Q: What does PBE+D3(BJ) give for an isolated sheet of SnSSe [P3m1] (4-layer)?
A: The ⟨dNN⟩ is 2.638 Å, the geometric thickness (center to center of the outermost atoms) is 20.93 Å and the mean interlayer spacing ⟨d⟩ is 5.967 Å.

Q: What does DFT (PBE) give for D022 Pd3Ta(100) surface (slab thickness = 7.9 Å)?
A: The surface energy is 2.07 J/m^2.

Q: What does DFT (PBE) give for ordered Si0.75Ge0.25O2 [C2]?
A: The formation energy from the elements is -2.49 eV per atom.

Task: estimate the PBE+D3(BJ) result for a neutral S-on-Mo antisite (site 2 of 2) in ordered W0.25Mo0.75S1.5Se0.5 [P-6m2] (supercell size: 36 atoms).
Answer: total spin magnetic moment of the cell 0.082 μ_B and highest spin magnetic moment among all atomic sites 0.031 μ_B

Q: What does HSE03 give for Sn4PbSe5(100) surface [I4/mmm] (slab thickness = 8.5 Å)?
A: The calculated direct gap Eg,dir is 1.161 eV.

Q: What does RPBE give for WC-type NbN(11-20) surface [P-6m2] (slab thickness = 7.4 Å)?
A: The density of states within about 0.2 eV of the Fermi energy is 0.557 states/eV per atom.

Q: What does DFT-LDA give for NiTiGe(001) surface [Pnma] (slab thickness = 10.5 Å)?
A: The surface energy is 2.78 J/m^2.

Q: What does DFT (PBE) give for MgHg2SeTe2 [I-4m2]?
A: The atomic volume is 33.9 Å^3/atom.